DFT results

A neutral V_Cu center in Mg₃Y₂Cu [#166] (24-atom supercell) was studied in r²SCAN+D3(BJ)+SOC, where its density of states N(E) averaged over approximately E_F ± 0.4 eV equals 0.827 states/eV per atom.
Sc₂Ir₃Ga [#164] was studied in r²SCAN, where its density of states N(E) averaged over approximately E_F ± 0.4 eV equals 0.184 states/eV per atom.
A Br_Se center (site 1 of 3) in TaW₃S₂Se₆ [#25] (1 in every 12 substituted) was studied in HSE, where its density of states N(E) averaged over approximately E_F ± 0.4 eV equals 0.169 states/eV per atom.
A neutral V_Ag center (8-fold site) in Pd₇Ag₆ [#166] (52-atom supercell) was studied in TM, where its density of states N(E) averaged over approximately E_F ± 0.4 eV equals 0.613 states/eV per atom.